First-principles data

B2GP-PLYP-D3(BJ)//ωB97X-D3(BJ) gives the gas-phase dissociative ionization e⁻ + Co(acac)2 → Co(acac) + acac⁺ (rearranged) + 2 e⁻ (acac: acetylacetonato) (remark: not checked against measurements; spin-contaminated; an electronic state is unsure) a thermochemical threshold energy at 0 K of 13.46 eV.

B2GP-PLYP-D3(BJ)//ωB97X-D3(BJ) gives the gas-phase ion-pair formation e⁻ + AlCl2(NSi2H6) → AlCl2⁻ + NSi2H6⁺ (rearranged) + e⁻ (remark: not checked against measurements) a thermochemical threshold energy at 0 K of 8.31 eV.